First-principles data

DD-r2SCAN predicts that mercury on the silicon site (Hg_Si) in 4H-SiC (No. 186) (ground-state configuration in each charge state) (remark: not checked against measurements) has a lowest principal value of the elastic dipole (positive if it expands the crystal) (charge -1, Fermi level at the valence band top) of 10.7 eV, a middle principal value of the elastic dipole (positive if it expands the crystal) (charge -1, Fermi level at the valence band top) of 17.6 eV and a highest principal value of the elastic dipole (positive if it expands the crystal) (charge -1, Fermi level at the valence band top) of 22.6 eV.
DFT-HSE06 predicts that vanadium at an interstitial site in c-Si (charge 0, spin 5/2, about Td symmetry, nucleus: V with 10 Si at 2.49 to 2.73 Å, part of the defect and with the most spin) (remark: transition-metal guests' couplings missed their lab check; the ground state is unsure; the orbital term is left out, and may be large) has an isotropic ⁵¹V hyperfine coupling a of -46.5 MHz and an axial ⁵¹V hyperfine coupling b (A∥ = a + 2b) of 0.00 MHz.
HSE06 ΔSCF on r2SCAN geometries gives N on As's site next to a vacancy of As in zinc-blende GaAs (F-43m) (charge -1, atom: As with 4 Ga at 2.43 to 2.54 Å, 3.9 Å from the defect) (remark: such values missed their lab check; one k-point can split like atoms by about 0.3 eV) a core-level As 3d binding-energy shift (relative to the perfect crystal) of -0.43 eV.
r2SCAN+rVV10 gives the tetragonal P42/nmc phase of HfO2 with Si on 3.12% of the cation sublattice and charge-uncompensated vacancies on 3.12% of the O sublattice (no applied stress, one SQS realization with cell contents Hf31SiO62) (remark: the cell is held, and may deform if free) an effective polar phonon frequency of 152 cm-1.
rev-vdW-DF2 gives the reaction Co(iPr-amd)2(g) + AlI3(g) → CoAl(s) + 2 CH3CN(g) + 7/2 C2H4(g) + 2 HCN(g) + 3/2 I2(g) + 3 CH4(g) (iPr-amd: N,N'-diisopropylacetamidinate) (remark: this method missed its lab check, putting depositions too far uphill) an electronic reaction energy of 7.74 eV, a reaction free energy with each gas at 1 bar (200 °C) of -0.60 eV, a reaction free energy with each gas at 1 bar (300 °C) of -2.15 eV and a reaction free energy with each gas at 1 bar (400 °C) of -3.67 eV.
optB88-vdW//rev-vdW-DF2 gives SiClCH3* → SiCH3* + Cl* on Mo(110) (remark: not checked against measurements) a reaction energy (each species adsorbed separately) of -1.63 eV.
transition-state theory with Eckart tunneling on PBE0-D3(BJ)//ωB97X-D3(BJ) predicts that the gas-phase reaction HfCpCl3 + cyclo[OSiH2OSiH2] → Hf(OSiH2OSiH2Cl)CpCl2 (second reactant: a molecular model of a siloxane ring of two Si; surface modeled: silica) (remark: not checked against measurements; overstated, as the saddle lies below the reactants) has a log10 of the rate constant in cm³ molecule⁻¹ s⁻¹ (100 °C, high-pressure limit) of -10.8, a log10 of the rate constant in cm³ molecule⁻¹ s⁻¹ (200 °C, high-pressure limit) of -11.8, a log10 of the rate constant in cm³ molecule⁻¹ s⁻¹ (300 °C, high-pressure limit) of -12.4 and a log10 of the rate constant in cm³ molecule⁻¹ s⁻¹ (400 °C, high-pressure limit) of -12.9.
DFT-HSE06 predicts that an O vacancy with Mg in place of Hf beside it near the interface of amorphous HfO2 on amorphous InGaZnO4 (0.0 Å into the a-HfO2 from interface 1) (remark: one site in one model; this method missed its lab check) has an isotropic In-115 hyperfine coupling of the atom with the most spin (charge state -1) of 6910.1 MHz.
r2SCAN on HSE06 geometries gives interstitial N next to interstitial N in monoclinic HfO2 (P21/c) (charge -1, spin 1/2, about Ci symmetry, nucleus: Hf with 7 O at 2.09 to 2.35 Å and 2 N at 2.12 to 2.82 Å, 2.12 Å from the atom with the most spin, mean of 2 alike) (remark: hardly checked against measurements for such a metal; the orbital term is left out, and may be large; the isotropic part lacks core polarization) an isotropic ¹⁷⁷Hf hyperfine coupling a of 101 MHz and an axial ¹⁷⁷Hf hyperfine coupling b (A∥ = a + 2b) of 10.4 MHz.
B2GP-PLYP-D3(BJ)//ωB97X-D3(BJ) predicts that gaseous RuO2I (name: iododioxoruthenium) (remark: not checked against measurements) has a vertical ionization energy of 9.60 eV and an adiabatic electron affinity of 3.19 eV.
one-shot HSE06 on r2SCAN+rVV10 orbitals and geometries predicts that an unsupported 8-cation-layer ZrO2 (-101) slab cleaved from the monoclinic P21/c phase (bare surfaces) (remark: this method missed its lab check; the k-mesh can miss a band edge) has an ionisation energy (from the bulk band edge, mean of both faces) of 7.41 eV.
r2SCAN+rVV10 on rescaled rev-vdW-DF2 geometries predicts that substitutional Ge at the Co site 0.9 Å below the Co/Si-terminated CoSi(100) surface (off-site relaxation of Ge) (remark: the same calculation in rev-vdW-DF2 missed its lab check on pure metals; the slab may have a lower magnetic state; the clean slab may be magnetic) has a substitution energy (Ge taken from solid Ge, Co returned to ferromagnetic solid Co) of 0.58 eV.
optB88-vdW//rev-vdW-DF2 predicts that SiH2Cl* → SiH2* + Cl* on the Si/Ti-terminated C54-TiSi2(131) surface (lattice parameters a < b < c) (remark: the same calculation in rev-vdW-DF2 missed its lab check) has an activation barrier from the adsorbed reactant of 0.00 eV.
DFT-PBEsol gives wurtzite Zn0.67Mg0.33O with yttrium substituted on 4.17% of cation sites and a compensating cation-vacancy concentration of 2.08% of cation sites (no applied stress, one SQS realization with cell contents Zn29Mg16Y2O48) (remark: not checked against measurements) a static permittivity perpendicular to c (at fixed strain) of 8.00 and a static permittivity along c (at fixed strain) of 10.23.
scalar-relativistic r2SCAN predicts that the Al–W pair (neutral atoms, isolated) (energetically lowest electronic state obtained) has an energy of the next electron configuration found above the lowest (0.4 Å apart) of 0.22 eV, an energy of the next electron configuration found above the lowest (0.45 Å apart) of 0.73 eV, an energy of the next electron configuration found above the lowest (0.5 Å apart) of 0.36 eV, an energy of the next electron configuration found above the lowest (0.6 Å apart) of 0.17 eV, an energy of the next electron configuration found above the lowest (0.7 Å apart) of 0.10 eV and an energy of the next electron configuration found above the lowest (0.8 Å apart) of 0.29 eV.
r2SCAN ΔSCF on r2SCAN+rVV10 geometries gives a surface Ni atom (bonded to 4 Si, and to C of the adsorbate; 0.1 Å above the adsorbate-free surface's top heavy atom) beside reacted hexafluorobutadiene (split into C4F5 (on Ni and Si) and F (on Si)) on clean NiSi(010) slab (Miller indices referred to the Pnma cell with b shortest) (0.89 nm⁻² coverage) (remark: its lab check passed, but had no case like this; the thin slab distorts; the surface is metastable, as it has a lower form; other products may be lower) a core-level Ni 2p3/2 binding-energy shift (relative to the substrate's own line) of -0.47 eV, an initial-state part of the Ni 2p3/2 shift (relative to the substrate's own line) of -0.41 eV and a final-state (screening) part of the Ni 2p3/2 shift (relative to the substrate's own line) of -0.06 eV.
RPBE predicts that the Σ29 (730)[001] symmetric tilt grain boundary in rock-salt TiN (remark: not checked against measurements) has a grain boundary energy of 1.600 J/m².
r2SCAN+rVV10 gives Co adatom on free-standing single-layer 1T-PtSe2 with a V_Pt monovacancy (saddle-point geometry for through-sheet diffusion) (remark: the spin state depends on the k-mesh) a Hirshfeld moment of Co of 2.17 μB and a net spin moment of 3 μB.
DFT-r2SCAN gives an O atom (bonded to 3 In and 1 Ga; 3.47 Å from the defect) at an O vacancy (charge +2; the missing O was bonded to 2 In and 2 Zn; nearest metals Zn at 2.3 Å, In at 2.5 Å, Zn at 2.6 Å, In at 3.1 Å and In at 3.3 Å) in amorphous indium gallium zinc oxide with an atomic ratio of In:Ga:Zn = 4:2:3 (remark: not checked against measurements; a learned potential made the glass; without the cell's charged background, about 0.2 eV higher per unit of positive charge; with the core hole its sign may differ) an initial-state O 1s binding-energy shift (relative to its element's mean in the defect-free film) of 0.35 eV and an initial-state O 1s binding-energy shift (relative to the same atom without the defect) of -0.01 eV.
B2GP-PLYP-D3(BJ)//ωB97X-D3(BJ) predicts that the gas-phase dissociation GeCl(NMe2) → GeCl + NMe2 (remark: not checked against measurements) has a bond dissociation energy at 0 K of 3.41 eV.
r2SCAN+rVV10 predicts that polar orthorhombic (Pca21) Hf0.5Zr0.5O2 with Ce on 12.5% of the cation sites ((111) film at 0% biaxial strain, one quasi-random Hf14Zr14Ce4O64 cell) has a density of 8.053 g/cm³ and an effective polar phonon frequency of 291 cm-1.
HSE06 on r2SCAN geometries gives an O atom (bonded to 1 In, 1 Ga and 1 Zn; 3.74 Å from the defect) at an O vacancy (charge +2; the missing O was bonded to 1 In, 1 Ga and 1 Zn; nearest metals Zn at 1.7 Å, In at 2.3 Å, Ga at 2.3 Å, Ga at 3.3 Å and Zn at 3.5 Å) in a-InGaZnO4 (low density, 4.75 g/cc) (remark: such values missed their lab check; a learned potential made the glass) a quadrupole coupling C_Q of ¹⁷O of 4.80 MHz.
ωB97X-D3(BJ) gives gaseous SeCl(NHMe)⁺ (doublet, cation of: chloro(methylamido)selenium) a Se-Cl distance of 2.084 Å, a Se-N distance of 1.761 Å and a Cl-Se-N angle of 100 degrees.
ωB97M-V//ωB97X-D3(BJ) predicts that the dissociative attachment process e + IrOBr2 → Br⁻ + IrOBr in the gas phase (remark: not checked against measurements) has a thermochemical threshold energy at 0 K of -0.72 eV.
ωB97M-V//ωB97X-D3(BJ) predicts that the dissociative attachment process e + SiFClBrI → Cl⁻ + SiFBrI in the gas phase (remark: not checked against measurements) has a thermochemical threshold energy at 0 K of 1.08 eV.
r2SCAN+rVV10 predicts that benzaldehyde adsorbed on amorphous Si3N4 with 4.3 NH2 and 4.3 NH per nm² (coverage 0.86 per nm², intact) (remark: one small patch, and a learned potential made the glass; the surface is metastable, as it has a lower form; at best metastable, as a reacted form is lower in r2SCAN+rVV10) has a shortest hydrogen bond (N-H···O, from the surface's H to the acceptor) of 2.03 Å.
harmonic transition-state theory on r2SCAN+rVV10//rev-vdW-DF2 gives the surface reaction Al(N(CH3)2)2(ads) + TaBr5(ads) → Al(N(CH3)2)2Br(ads) + TaBr4(ads) on Al-terminated Al3Ta(110) (remark: the same calculation in rev-vdW-DF2 missed its lab check on barriers; only an estimate, as no saddle converged; further bonds break past the saddle) a log10 of the forward rate constant in s⁻¹ (200 °C, per site at unit coverages) of 9.5, a log10 of the forward rate constant in s⁻¹ (300 °C, per site at unit coverages) of 10.0, a log10 of the forward rate constant in s⁻¹ (400 °C, per site at unit coverages) of 10.4 and a log10 of the backward rate constant in s⁻¹ (300 °C, per site at unit coverages) of -3.7.
rev-vdW-DF2 predicts that a 5-layer stack of WSe2 in AbA BcB CbC AcA CbC stacking (stacking written from the bottom layer up, anion sites capitalized) (remark: not checked against measurements) has a spacing between the facing atomic planes of layers 1 and 2 (from the bottom) of 3.185 Å, a spacing between the facing atomic planes of layers 2 and 3 (from the bottom) of 3.177 Å, a spacing between the facing atomic planes of layers 3 and 4 (from the bottom) of 3.187 Å and a spacing between the facing atomic planes of layers 4 and 5 (from the bottom) of 3.187 Å.
r2SCAN-D4//ωB97X-D3(BJ) predicts that the gas-phase dissociative electron attachment e⁻ + MoEt → Mo + C2H5⁻ (remark: not checked against measurements) has a thermochemical threshold energy at 0 K of 2.18 eV.
ωB97X-D3(BJ) predicts that gaseous TeOBr2⁻ (doublet, anion of: dibromooxotellurium) has a Te-O distance of 1.799 Å, a Te-Br distance (center to ligand) of 2.719 Å, a Br-Te-Br angle of 167 degrees and a Br-Te-O angle of 96 degrees.
scalar-relativistic PBE0 gives the Cl–Ni pair (neutral atoms, isolated) (zero of energy at infinitely separated atoms, lowest electronic state obtained) (remark: not checked against measurements) an interaction energy (1.8 Å apart) of -3.091 eV.
r2SCAN+rVV10//rev-vdW-DF2 predicts that the CH3 adlayer on the Si-terminated RhSi(011) surface (MnP-type structure, axes b < a < c) (A = 1.58 nm²) (remark: not checked against measurements) has a mean adsorption energy per adsorbate (negative if bound) (8.8 per nm²) of -2.04 eV and a mean adsorption energy per adsorbate (negative if bound) (10.1 per nm²) of -1.94 eV.